First-principles data

Crystal  Space group  Method  Mean atomic volume [Å^3/atom]
In<sub>2</sub>HfI<sub>6</sub>  P2<sub>1</sub>/c, monoclinic  DFT (LDA)  35.6